Computed values

Task: estimate the r²SCAN ΔSCF on r²SCAN+rVV10 geometries result for an O atom (in C7H9O3Ru; bonded to 2 O) of the adsorbed product of the step O-Ru(EtCp)* + O3 → O-Ru(EtCpO3)* (earlier: Ru(EtCp)(dmpd) binds at O-H and loses dmpd as Hdmpd; dmpd = 2,4-dimethylpentadienyl) on α-cristobalite SiO2(101) with 4.9 single silanols per nm² (coverage 0.61 per nm²) (remark: not checked against measurements; the product may have lower forms; less sure, as electrons probably drifted into a level that the hole pulls down).
Answer: O 1s binding energy shift referenced to O bonded to 2 O in the free O3 molecule -7.12 eV and final-state part of the O 1s core-level shift relative to O bonded to 2 O in gas-phase O3 -2.38 eV

Task: estimate the rev-vdW-DF2 result for CH3CH2OH adsorbed on Rh(111) precovered with 1.9 (EtCp) per nm² (1.57 nm² cell) (remark: this method missed its lab check on clean surfaces; the clean surface's cell may differ in width; it binds differently on the clean surface).
Answer: coverage-induced change in adsorption energy from the clean surface (positive if weaker) 0.20 eV

Task: estimate the HSE06 on r²SCAN geometries result for an In atom (with a share of the trapped electrons; neighbours O at 2.10, 2.15, 2.24 and 2.41 Å; nearest metal In at 2.81 Å; 2.6 Å from the defect) at interstitial H (charge -1; as a hydroxyl; nearest metals Ga at 2.4 Å, In at 2.5 Å, In at 2.6 Å, In at 2.6 Å and In at 2.9 Å) in amorphous In-Ga oxide (In:Ga = 2:1) (remark: such values missed their lab check, which had only other elements; a learned potential made the glass; it may ionize in a larger cell; metals trap two of the electrons, and in HSE06 such forms are almost never as stable as charge +1).
Answer: ¹¹⁵In C_Q -346 MHz and ηQ 0.62

Q: What does r2SCAN give for the recoil ejection of GeCl from the surface of initially bare Ge(100), with buckled dimers (p(2×2)), then modified (added Cl: 3.1 per nm²) (kick along the outward normal to the group GeCl as a whole, which has 3 Ge-Ge bonds to the surface and whose Ge lies 2.03 Å below the highest atom, 1.28 nm² cell at 0 K) (remark: Bader's method divides the host's own bonds unreliably)?
A: The q(Ge) of the kicked atom (Bader partitioning, before recoil) is 0.47 e and the avg. Bader charge (bonded Ge neighbors, pre-kick) is 0.13 e.

Q: What does binary-encounter-Bethe (BEB) theory on Hartree-Fock orbitals with an ωB97M-V threshold give for gaseous Zr(OMe)4(NCMe) (name: (acetonitrile)tetramethoxozirconium) (remark: not checked against measurements)?
A: The total electron impact ionisation cross-section at 70 eV is 27.6 Å², the total electron impact ionisation cross-section at 100 eV is 27.6 Å², the total electron impact ionisation cross-section at 200 eV is 22.8 Å², the total electron impact ionisation cross-section at 500 eV is 13.8 Å² and the total electron impact ionisation cross-section at 1000 eV is 8.45 Å².

Task: estimate the rev-vdW-DF2 result for O2 adsorbed on Ru(0001) precovered with 5.9 CH3 per nm² (1.02 nm² cell) (remark: this method missed its lab check on clean surfaces; an adsorbed state may be short-lived).
Answer: E_ads (negative if bound) -2.33 eV

Q: What does DD-r²SCAN give for the complex formed by a P dopant on a Si site and a Si vacancy defect in 4H-SiC (space group No. 186) (lowest-energy structure taken separately for each charge) (remark: the spin is unsure; not checked against measurements)?
A: The relaxation volume in charge state 0 is -0.2 Å^3, the dE_f/dε for biaxial strain in the (001) plane, tension positive, q = 0 is 13 meV/%, the dE_f/dε for uniaxial stress ∥ [100] (ε > 0 in tension, q = 0, min. over orientations) is 0 meV/% and the strain derivative of the defect formation energy for uniaxial stress along [100] (tensile strain positive), charge state 0, maximum over defect orientations is 7 meV/%.

Q: What does r2SCAN give for a periodically ordered alloy containing 1 Se_Cu per 16 Cu lattice sites in Cu (space group No. 225) (neutral Im-3m Cu15Se cell, [110] uniaxial tensile loading, all other stresses relaxed to zero) (remark: not checked against measurements; earlier instabilities weren't tested)?
A: The ideal tensile strength (ITS, first local maximum in true stress) is 4.30 GPa, the engineering tensile strain at peak stress is 8.2 % and the change in ideal tensile strength relative to the pure host is -20.9 %.

Q: What does optB88-vdW//rev-vdW-DF2 give for the elementary step CH3CH* + * → CH2CH* + H* on Ir(100) (remark: the same calculation in rev-vdW-DF2 missed its lab check)?
A: The activation barrier relative to the adsorbed reactant is 0.65 eV.

Q: What does r²SCAN+rVV10 with HSE06 band edges give for I on S's site in stibnite Sb2S3 (space group Pnma) (on the 4c site with 3 Sb neighbours at a mean 2.63 Å) (remark: this method missed its lab check)?
A: The E(-/+) - E_VBM is 1.37 eV and the E_CBM - E(-/+) is 0.46 eV.

Task: estimate the r2SCAN result for Ir interstitial in a-TiO2 (charge state +2, averaged over the lowest-energy site in each cell) (remark: a learned potential made the glass).
Answer: Bader charge of Ir 1.14 e and total spin magnetic moment 1 μB

Task: estimate the r²SCAN with a full core hole result for an O atom (neighbours In at 2.09 Å (which has 5 O), In at 2.22 Å (6 O), In at 2.24 Å (6 O), In at 2.25 Å (6 O)) in amorphous InGaZnO_x (In/Ga/Zn molar ratio 10/1/1) (pristine, quenched model 5, 1 eV broadening, energies calibrated against the measured ZnO peak) (remark: not checked against measurements; a learned potential made the glass).
Answer: O K-edge XAS peak cross-section (1st of 2 peaks) 1.30 Mb and peak absorption cross section at the oxygen K edge (2nd peak out of 2) 0.86 Mb

Q: What does optB88-vdW//rev-vdW-DF2 give for the reaction SiH4* → SiH3* + H* on Si-terminated TaSi2(10-12) precovered with 7.9 CH3 per nm² (1.53 nm² cell) (remark: the same calculation in rev-vdW-DF2 missed its lab check on clean surfaces' barriers; the layer has a lower arrangement that the search missed; the surface itself rearranges; the layer rearranges into a higher form than its reference, and a lower one may exist; any barrier to entering the layer is left out)?
A: The transition-state level on the energy profile, with the gas-phase reactant as zero is -0.46 eV.

Task: estimate the PBEsol on rescaled r²SCAN geometries result for a free-standing 1.34 nm diameter [100] nanowire of Os2Al3 (space group I4/mmm) (32 atoms per repeat, as Al19Os13, 300 K, current along the wire) (remark: not checked against measurements; functionals differ widely on its moments; its moments gain little, and may vanish with more k-points).
Answer: ballistic conductance at E − EF = -0.2 eV 12.3 G₀, ballistic conductance at E − EF = -0.1 eV 11.8 G₀, ballistic conductance at E − EF = +0.1 eV 11.6 G₀ and ballistic conductance at E − EF = +0.2 eV 12.9 G₀

Q: What does dielectric-dependent range-separated hybrid r²SCAN give for P substituting for S in an isolated 2H-WS2 monolayer biaxially stretched by 4% (remark: such values missed their lab check)?
A: The E(-/0) - E_VBM is 0.86 eV, the E_CBM - E(-/0) is 1.05 eV and the Fermi-level position of the 0/-1 charge-state transition, with the vacuum level as zero is -5.31 eV.

Q: What does HISS give for near-interfacial oxygen vacancy in the Al2SiO5/GaN(0001) system (1.1 Å into a-Al2SiO5 from interface 2, N-face GaN(000-1)/a-Al2SiO5, site bonded to 2 Al and 1 Si) (remark: one site in one model; a lower structure may be missing; the same calculation in HSE06 missed its lab check)?
A: The defect transition level (+2/0) above EV of GaN is 2.85 eV.

Q: What does r²SCAN on r²SCAN+rVV10 geometries give for an N atom (bonded to H and 2 C, and to Ti of the surface) of intact adsorbed HNMe2 on clean (101) face of TiO2 in the anatase structure (0.86 nm⁻² coverage)?
A: The Q_Bader of N (ground state) is -1.22 e, the Bader charge on core-ionised N, counting the hole's positive charge is -1.21 e and the change in adsorbate Bader electron population from the ground state to the core-hole state (overestimates electron transfer) is 0.17.

Q: What does HSE06 ΔSCF on r²SCAN geometries give for the complex formed by a Ge dopant on a Zr site and a Nb dopant on a Zr site in monoclinic ZrO2 (space group No. 14) (charge -1, atom: O with 1 Nb at 1.95 Å and 2 Zr at 2.16 to 2.25 Å, 1.9 Å from the defect) (remark: such values missed their lab check)?
A: The O 1s binding energy shift with respect to the corresponding site in the pristine bulk is -0.23 eV and the O 1s core-level binding energy shift relative to the average over O sites in the perfect crystal is 0.02 eV.

Task: estimate the r²SCAN+rVV10 result for Pr-substituted polar orthorhombic Hf0.5Zr0.5O2 with Pr on 18.8% of cation sites and 4.69% of the O sites vacant to compensate it (relaxed lattice parameters and positions (zero stress), one Hf13Zr13Pr6O61 SQS, no configurational averaging) (remark: the polar phase is strongly distorted).
Answer: orientationally averaged static dielectric constant, clamped cell 26.7, clamped static relative permittivity along a (long axis) 23.9, constant-strain static dielectric constant, b-axis component 26.9 and static dielectric constant parallel to the polarization axis c at constant strain 29.3

Task: estimate the r2SCAN result for Zr on Ga's site next to a vacancy of Ga in beta-Ga2O3 (space group C2/m) (on the Ga site with 4 O neighbours at a mean 1.84 Å and the Ga site with 4 O neighbours at a mean 1.84 Å, net spin 1 μB at charge -1 and 0 μB at charge -2, in a metastable form at charge -1) (remark: it has rearranged away from the named sites; one charge is never the lowest (negative U); from an extrapolated curve; such barriers missed their lab check, and real ones can be far lower).
Answer: Marcus barrier for electron capture in charge state -1 0.63 eV

Q: What does PW6B95-D3(BJ)//ωB97X-D3(BJ) give for the pre-reactive complex for gas-phase ligand exchange between Al(CH3)2Cl and TiCl4 to form Al(CH3)Cl2 and Ti(CH3)Cl3 (S = 0) (remark: not checked against measurements)?
A: The H − H(separated reactants) at 298 K is -53.9 kJ/mol.

Q: What does harmonic transition-state theory on optB88-vdW//rev-vdW-DF2 give for MoO2Cl2* + Al* → MoO2Cl* + AlCl* over Mo(321) at an Al precoverage of 5.4 per nm² (in-plane cell area 1.11 nm²) (remark: the same calculation in rev-vdW-DF2 missed its lab check on clean surfaces' barriers; it may split as it lands; may be too fast, as any rise to the separated fragments isn't counted)?
A: The log₁₀(k1/s⁻¹), forward step, per site with θ = 1 for each adsorbed reactant, T = 200 °C is 8.7, the log₁₀(k1/s⁻¹), forward step, per site with θ = 1 for each adsorbed reactant, T = 300 °C is 9.4 and the log₁₀(k1/s⁻¹), forward step, per site with θ = 1 for each adsorbed reactant, T = 400 °C is 9.9.

Task: estimate the r2SCAN result for an In atom (bonded to 5 O; 3.76 Å from the defect) at interstitial H (charge -1; as H on metal; nearest metals In at 1.8 Å, In at 2.1 Å, In at 2.3 Å, In at 2.8 Å and In at 3.5 Å) in amorphous oxide of In and Ga in the atomic ratio 3:1 (remark: such values missed their lab check, which had only other elements; a learned potential made the glass; usually not the lowest form at this charge).
Answer: ¹¹⁵In C_Q 208 MHz and ηQ 0.17

Q: What does rev-vdW-DF2 give for the reaction Si2H6* → SiH3SiH2* + H* on Si-terminated PtSi(011) (axes b < a < c) precovered with 3.8 CH3 per nm² (in-plane cell area 1.58 nm²)?
A: The silicon-hydrogen distance in the activated complex (bond being broken) is 1.66 Å, the magnitude of the TS imaginary frequency with the slab atoms held fixed is 269 cm⁻¹, the Bader charge on the adsorbate in the transition state (net) is -0.20 e and the ZPE correction to the forward barrier is -0.08 eV.

Task: estimate the r2SCAN result for MoSi2 (space group No. 180) (C40-type, sheared along [1-100] on the (11-21) plane, remaining stresses relaxed to zero) (remark: this method missed its lab check; treated as a metal, though r2SCAN gives it a small gap).
Answer: ideal shear strength (first maximum of the true stress) 24.4 GPa and τ_ideal/G 0.135

Task: estimate the HSE06 ΔSCF on r²SCAN+rVV10 geometries result for a surface O atom (bonded to Al, and to Al of the adsorbate; 0.1 Å below the adsorbate-free surface's top heavy atom) beside intact adsorbed AlCl3 on AlN(10-10), with one OH on each top Al and one H on each top N (coverage 1.08 per nm²) (remark: its lab check passed, but had no case like this; the surface is metastable, as it has a lower form; a bond of the surface opens).
Answer: O 1s core ionization energy (relative to the vacuum level of the surface with no adsorbate, calibrated using one experimental peak) 534.62 eV

Task: estimate the RPBE on rescaled r²SCAN geometries result for the V_Si–Br complex in Mo3Si (space group No. 223) (Br coordination: 12 Mo, incl. E_f(V_Si) vs. elemental Si, Br source: HBr, H2 released) (remark: not checked against measurements).
Answer: solution energy without ZPE correction 6.06 eV and solution energy with zero-point vibrational energy (ZPVE) evaluated at the r2SCAN level 6.06 eV

Task: estimate the RPBE on r²SCAN geometries result for Be diffusion via vacancies in Pd2Si (space group No. 189) (on the Pd sublattice, in a pair with one Pd vacancy) (remark: not checked against measurements).
Answer: vacancy–solute binding energy, positive for attraction 0.03 eV

Q: What does HSE06 on r²SCAN geometries give for a Ga atom (bonded to 4 O; 2.90 Å from the defect) at interstitial H (charge +1; as a hydroxyl; nearest metals Ga at 2.4 Å, Ga at 2.5 Å, Ga at 2.9 Å, Ga at 2.9 Å and In at 3.4 Å) in amorphous InGaZnO_x (In/Ga/Zn molar ratio 2/3/1) (remark: such values missed their lab check; a learned potential made the glass)?
A: The ⁷¹Ga NMR quadrupolar coupling parameter C_Q is 26.1 MHz.

Q: What does r²SCAN+rVV10 give for the band of the skeletal bend at N bonded to two C and Hf (mixed with the motion of the slab's own bonds; skeletal bend at Hf bonded to three N and two Si; 2 modes per cell) at the reacting site after the step Hf(NEtMe)4 → Hf(NEtMe)3* + NEtMe* on clean silicon (100) surface with p(2×2) dimer buckling (in-plane cell area of 1.2 nm²) (remark: not checked against measurements; the product may have lower forms)?
A: The IIR per cell (E ⊥ surface) is 2.5 km/mol.

Task: estimate the r²SCAN with half a core hole result for the O atom (of those within 4 Å) whose 1s level changes most at an O vacancy (charge +2) in amorphous In-Zn oxide (In:Zn = 1:5) (remark: such values missed their lab check; a learned potential made the glass; some sites aren't minima in HSE06; some sites include a lasting rearrangement of the glass).
Answer: O K-edge XAS onset energy averaged over the 9 sites coordinated by 4 Zn (at a cross section of 0.25 Mb, broadened by 1 eV, aligned to the experimental ZnO peak) 531.73 eV, O K-edge XAS centroid (528–548 eV, 1 eV broadening, calibrated to the measured ZnO peak, averaged over 25 sites) 538.65 eV, spectral centre of mass of the O K-edge absorption (528 to 548 eV, 1 eV smearing, calibrated using the measured peak of ZnO, minimum among 25 sites) 538.16 eV, O K-edge absorption centroid (528–548 eV, 1 eV broadening, calibrated to the measured ZnO peak, maximum over 25 sites) 539.15 eV, 1σ scatter in the centre of gravity of the oxygen K-edge absorption among 25 sites 0.27 eV and E_centroid (O K-edge XAS, 528–548 eV, 1 eV broadening, calibrated to expt. ZnO peak, avg. of the 3 sites bonded to 2 In + 2 Zn) 538.41 eV

Task: estimate the r²SCAN with half a core hole result for an O atom (neighbours Zn at 1.81 Å (which has 3 O), Ga at 1.84 Å (4 O), In at 2.07 Å (4 O); 2.31 Å from the defect) at an O vacancy (charge +2; the missing O was bonded to 2 In and 2 Zn; nearest metals In at 2.4 Å, Zn at 2.4 Å, Zn at 2.5 Å, In at 2.7 Å and Ga at 3.4 Å) in reduced-density amorphous InGaZnO4 (ρ = 5.24 g cm⁻³) (broadened by 1 eV, energy scale aligned to the experimental peak of ZnO) (remark: such values missed their lab check; a learned potential made the glass).
Answer: O K-edge absorption onset at a cross section of 0.25 Mb 532.53 eV, centre of gravity of the oxygen K-edge X-ray absorption spectrum over 528–548 eV 539.04 eV, position of the 1st of 2 absorption peaks at the O K edge 536.6 eV and O K-edge NEXAFS peak energy (2nd peak out of 2) 546.8 eV